RPBE//r²SCAN+rVV10 gives the reaction SiH3(NSi2H6) → SiH3* + NSi2H6* on bare W(110) (1.13 nm² cell) (remark: r2SCAN+rVV10 missed its lab check on barriers) an activation barrier (from the adsorbed state) of 0.54 eV and a transition-state energy (relative to the separated reactants) of -3.91 eV.
ωB97M-V//ωB97X-D3(BJ) gives gaseous AlH(NH2) (name: amidohydridoaluminium) a Al 3p share of the extra electron's orbital in the relaxed anion of 46 %, a Al 3s share of the extra electron's orbital in the relaxed anion of 34 %, a H 1s share of the extra electron's orbital in the relaxed anion of 12 %, a share of the extra electron's orbital in the relaxed anion that lies outside the free atoms' occupied shells of 5 % and a root-mean-square radius of the extra electron's orbital in the relaxed anion of 2.1 Å.
rev-vdW-DF2 predicts that an adlayer of atomic N on N-terminated ε-TaN(10-11) (supercell area of 1.12 nm²) (remark: not checked against measurements; the surface itself rearranges; lies above a mixture of thinner and denser layers in rev-vdW-DF2) has a mean formation energy per adsorbate (8.0 per nm², against N2(g)) of -0.18 eV and a mean formation energy per adsorbate (8.9 per nm², against N2(g)) of -0.07 eV.
LDA gives wurtzite GaN doped with 16.7% La on the cation sites (cell and ions relaxed to zero stress, single Ga40La8N48 SQS cell) (remark: not checked against measurements) a lattice constant a of 3.285 Å and a lattice constant c of 5.282 Å.
HSE06 gives the W adatom defect in free-standing monolayer MoS2 (2H phase) (remark: the same atoms are lower as another defect; such sites, shapes and spins missed their lab check) a net spin moment (charge +2) of 0.0 μB, a distance from the W atom to its nearest neighbour, S (charge +2) of 2.26 Å, a height of the W atom above the sheet's outer atomic plane (charge +2) of 0.18 Å, a Bader charge of the W atom (charge +2) of 1.12 e, a distance from the W atom to its nearest neighbour, S (charge +1) of 2.28 Å and a height of the W atom above the sheet's outer atomic plane (charge +1) of 0.14 Å.
LAK on r²SCAN geometries gives an O atom (bonded to 3 Ga; 2.68 Å from the defect) at an O vacancy holding one H (charge -1; as H on metal; the missing O was bonded to 3 Ga; nearest metals Ga at 1.4 Å, Ga at 1.6 Å, Ga at 2.2 Å, Ga at 3.4 Å and Zn at 3.4 Å) in gallium zinc oxide (amorphous, 2 Ga per 1 Zn) (remark: such values missed their lab check; a learned potential made the glass; metals trap two of the electrons, and in HSE06 such forms are almost never as stable as charge +1) a quadrupole coupling C_Q of ¹⁷O of 5.50 MHz.
r²SCAN+rVV10 predicts that tetrakis(dimethylamido)hafnium adsorbed on a full inhibitor layer of methanesulfonic acid (bound by MeSO3H → CH3SO3* + ½ H2; 5.7 per nm²), less one molecule per cell, on clean Ru(0001) (surface cell area 1.57 nm²) (remark: the inhibitors move aside, over an unknown barrier) has a shortest distance from the molecule's Hf to an inhibitor's O of 2.31 Å, a height of the precursor's Hf above the undisturbed layer's top heavy atom of 2.0 Å and a net Bader charge of the adsorbed molecule of 0.02 e.
ωB97M-V//ωB97X-D3(BJ) gives TiBr3 → TiBr2 + Br (gas phase) (remark: not checked against measurements) a bond dissociation energy at 0 K of 3.55 eV.
LDA predicts that polar orthorhombic (Pca21) HfO2 with Al on 6.25% of the cation sites and compensating vacancies on 1.56% of the O sites ((001) film at +1% biaxial strain, one quasi-random Hf30Al2O63 cell, uniform polarization reversal with oxygen crossing the cation planes, through Pbcm) (remark: the same calculation in r2SCAN+rVV10 missed its lab check; real films switch at far lower fields) has an intrinsic coercive field from the path's steepest slope (forward) of 20.2 MV/cm and an intrinsic coercive field from the path's steepest slope (backward) of 17.0 MV/cm.
r²SCAN+rVV10 gives a slab model of the monoclinic ZrO2 (110) surface (P21/c, free-standing, 8 cation layers) (double-sided HCl adsorption, 3 per side per 39 Å² cell) (remark: not checked against measurements) a mean bond length in cation layer 1 (counted from the surface, mean of both faces) of 2.220 Å, a mean bond length in cation layer 2 (counted from the surface, mean of both faces) of 2.167 Å, a mean bond length in cation layer 3 (counted from the surface, mean of both faces) of 2.146 Å and a mean bond length in cation layer 4 (counted from the surface, mean of both faces) of 2.145 Å.
PBEsol predicts that wurtzite GaN doped with 8.33% Y on the cation sites ((0001) film, -1% biaxial strain, one Ga44Y4N48 SQS) (remark: not checked against measurements) has a static permittivity perpendicular to c (at fixed strain) of 10.44 and a static permittivity along c (at fixed strain) of 11.99.
r²SCAN+rVV10 predicts that orthorhombic Pca2₁ HfO2 ((111)-oriented film under +2% epitaxial (biaxial) strain, coherent switching by the shift-across (SA) path through Pbcm) (remark: this method missed its lab check; real films switch at far lower fields) has an intrinsic coercive field from the path's steepest slope (forward) of 18.0 MV/cm and an intrinsic coercive field from the path's steepest slope (backward) of 18.0 MV/cm.
ωB97M-V/SMD//B3LYP-D4 predicts that the second intermediate in the aqueous cleavage of the Ge-O bond of Ge(OH)3-OSi(OH)3 (a cluster model of SiGe's oxide) by water (3 further explicit waters, in pure water, associative path; at this point: adduct) has a Ge-O Wiberg bond order (bond to the leaving group) of 0.55, an intrinsic atomic orbital charge on the central Ge of 1.72 e and an intrinsic atomic orbital charge on the leaving O of -1.02 e.
PBEsol gives InP [F-43m] (relaxed [111] tensile loading at a fixed hydrostatic pressure of 4 GPa, with the pressurized crystal as the stress and strain reference) (remark: not checked against measurements; in r2SCAN an instability sets in before the peak) an ideal tensile strength (first peak of the true stress) of 17.6 GPa and an engineering tensile strain at the peak stress of 21.5 %.
r2SCAN predicts that a Zn atom (bonded to 5 O; to 4 O without the defect; 2.68 Å from the defect) at interstitial H (charge +1; as a hydroxyl; nearest metals Ga at 2.3 Å, Ga at 2.5 Å, Zn at 2.7 Å, Ga at 3.3 Å and In at 3.3 Å) in amorphous multicomponent oxide with In, Ga and Zn cations in a mole ratio of 2:1:2 (remark: such values missed their lab check; a learned potential made the glass; includes a lasting rearrangement of the glass) has a quadrupole coupling C_Q of ⁶⁷Zn of -14.0 MHz and a field-gradient asymmetry η of 0.64.
B2GP-PLYP-D3(BJ)//ωB97X-D3(BJ) gives the gas-phase dissociation InEt2Cl → InEtCl + C2H5 (remark: not checked against measurements) a bond dissociation energy at 0 K of 2.32 eV.
r2SCAN predicts that a Zn atom (bonded to 5 O; 3.84 Å from the defect) at interstitial H (charge -1; as H on metal; nearest metals Zn at 1.6 Å, Zn at 1.8 Å, Zn at 1.9 Å, Zn at 3.3 Å and Zn at 3.4 Å) in gallium zinc oxide (amorphous, 1 Ga per 5 Zn) (remark: not checked against measurements; a learned potential made the glass; usually not the lowest form at this charge; without the cell's charged background, about 0.2 eV higher per unit of positive charge; with the core hole its sign may differ) has an initial-state Zn 1s binding-energy shift (relative to its element's mean in the defect-free film) of -0.49 eV and an initial-state Zn 1s binding-energy shift (relative to the same atom without the defect) of -0.24 eV.
RPBE on rescaled PBEsol geometries gives the ledge along [011] on the (100)-oriented surface of TiN [Fm-3m] (1 ML step without reconstruction, from vicinal (5 -1 1) (w_terrace = 7.4 Å), 2nd most stable step-edge termination at mid-range μ in PBEsol, CN_min = 3 (Ti), ΔN_N = −0.5 per period referenced to bulk and terraces) (remark: the same calculation in r2SCAN+rVV10 missed its lab check) a step formation energy per period (chemical potentials midway between the pure elements' limits) of 1199 meV, a step formation energy per length (chemical potentials midway between the pure elements' limits) of 396.0 meV/Å, a step formation energy per period (Ti-rich, at pure Ti's chemical potential) of 431 meV and a step formation energy per period (N-rich, at pure N's chemical potential) of 1966 meV.
r²SCAN on r²SCAN+rVV10 geometries gives an O atom (in C3H7O; bonded to C, and to Si of the surface) of reacted acetone (turned into C3H7O (with H from the slab, on Si)) on Si(100)-(2×1):H with H–Si–Si–H dimers (adsorption density 0.85 nm⁻²) (remark: other products may be lower) a Bader charge of O (ground state) of -1.39 e, a Bader charge of O (with the core hole, counting its charge) of -0.81 e and an adsorbate's gain of Bader electrons with the core hole (which overstates the charge transfer) of 0.22.
ωB97M-V//r²SCAN+rVV10 gives the reaction O-H* + SiMe3(OMe) → O-SiMe2(OMe)* + CH4 (first ligand exchange) on amorphous SiO2 with 4.1 OH per nm² (1.45 nm² cell) (remark: r2SCAN+rVV10 missed its lab check on barriers; a higher saddle may lie on the way; one patch of a glass that a learned potential made; the reference surface relaxed to a lower form) an activation barrier (from the adsorbed state) of 2.00 eV, a transition-state energy (relative to the separated reactants) of 0.94 eV, a reverse barrier (from the adsorbed products) of 2.87 eV and an overall barrier (largest rise from any state to a later one, desorption included) of 2.00 eV.
ωB97M-V//ωB97X-D3(BJ) predicts that gaseous GeEt3Cl (name: chlorotriethylgermane) (remark: not checked against measurements; the ion is at best metastable) has an anion vertical detachment energy of 1.97 eV.
PBE0-D3(BJ)//ωB97X-D3(BJ) predicts that the gas-phase dissociative electron attachment e⁻ + MoCl3(NEt2) → MoCl3 + NEt2⁻ (remark: not checked against measurements) has a thermochemical threshold energy at 0 K of 2.27 eV.
r2SCAN predicts that the As vacancy at the As core of the 30° Shockley partial in GaAs [F-43m] (Burgers vector 1/6⟨112⟩, line along ⟨110⟩, glide plane (111), core structure: glide set, with its core atoms paired along the line, one defect per 16.0 Å of line) (remark: this method missed its lab check in Si; includes the potential of a charged line, which depends on the cell) has a binding energy to the dislocation (positive if they attract, Fermi level 0.1 eV above the valence band) of 1.15 eV and a binding energy to the dislocation (positive if they attract, Fermi level 0.65 eV above the valence band) of 2.01 eV.
RPBE on rescaled rev-vdW-DF2 geometries gives a single cobalt atom substituted into the tantalum lattice 2.2 Å beneath the (110) face (remark: the same calculation in rev-vdW-DF2 missed its lab check on pure metals; its moment differs between functionals, so its structure may too; reference state: a lower magnetic state may have been missed) a segregation energy (from the like site 4.6 Å deep, negative if this site is favored) of 0.27 eV.
r2SCAN gives germanium (space group Fd-3m) substitutionally doped with arsenic to 3.4×10²⁰ atoms/cm³ (0.781 atomic percent) (regularly spaced neutral dopants, constrained to the pristine r2SCAN cell, no SO coupling, CBM assigned to the L point) (remark: not checked against measurements) a Fermi level above the conduction band edge (undoped host with as many electrons in rigid bands) of 0.291 eV and a density of states at the Fermi level (undoped host with as many electrons in rigid bands) of 1.9e+21 per eV per cm³.
optB88-vdW//r²SCAN+rVV10 predicts that an inhibitor layer of octylphosphonic acid (bound by OctPO3H2 → OctPO3H2*) on amorphous Al2O3 surface with an OH density of 7.2 nm⁻² (surface cell area 1.11 nm²) (remark: r2SCAN+rVV10 missed its lab check on layers' densities and losses; one patch of a glass that a learned potential made; some protons have moved; the slab has a lower form) has a saturation coverage (until sites run out or further molecules gain over 0.8 eV less than the first) of 4.5 molecules per nm².
HSE06 gives W replacing Ga, with added F, close to the interface of the a-SiO2/a-InGaZnO4 heterostructure, model no. 2 (at a depth of 6.8 Å in amorphous InGaZnO4 from interface 1) (remark: one site in one model) a net spin moment (charge state +2) of 0.00 μB.
PBEsol on r²SCAN geometries gives Ti substituting for Al at the (112) antiphase boundary in RuAl [Pm-3m] (displacement vector 1/2[11-1], after lateral displacement from the ideal structure) (remark: not checked against measurements) a segregation energy (on the site nearest the fault plane, negative if bound) of 0.014 eV.
r²SCAN+rVV10 gives the reaction [C6H5N]H* + MoCl5 → [C6H5N]MoCl4* + HCl at a full inhibitor layer of aniline (bound by aniline + OH* → C6H6N* + H2O; 3.6 per nm²) on wurtzite-type CoO(0001) surface with a bridging OH coverage of 5.7 nm⁻² (model of the native oxide of Co) (surface cell area 1.40 nm²) (remark: not checked against measurements; from a constrained structure, not a true saddle; its electronic state is in doubt; the adsorbed precursor is ionized, so this holds only at about one per cell) an activation barrier (from the adsorbed state) of 0.61 eV.
ωB97M(2)//PBE0-D3(BJ) predicts that the gas-phase reaction MoCl3 → MoCl2 + Cl has a reaction enthalpy at 298 K of 386.7 kJ/mol.
ωB97M-V/SMD//B3LYP-D4 gives the second transition state in the aqueous cleavage of the Si-C bond of Si(OH)F2-CH3 (a cluster model of a low-k organosilicate) by F⁻ (3 further explicit waters, etchant at 1 mol/L, associative path; at this point: Si-O forms, Si-C breaks and H transfer) a Si-C Wiberg bond order (bond to the leaving group) of 0.36, an intrinsic atomic orbital charge on the central Si of 1.94 e, an intrinsic atomic orbital charge on the leaving C of -0.91 e and a Si-O Wiberg bond order (forming bond) of 0.42.
r2SCAN predicts that polar orthorhombic (Pca21) Hf0.5Zr0.5O2 ((011) film at -3% biaxial strain, one quasi-random Hf16Zr16O64 cell, single domain, axis 1 the long one and 3 along the polarization as counted from fluorite) (remark: not checked against measurements) has an elastic constant C44 of 86 GPa, an elastic constant C55 of 101 GPa and an elastic constant C66 of 145 GPa.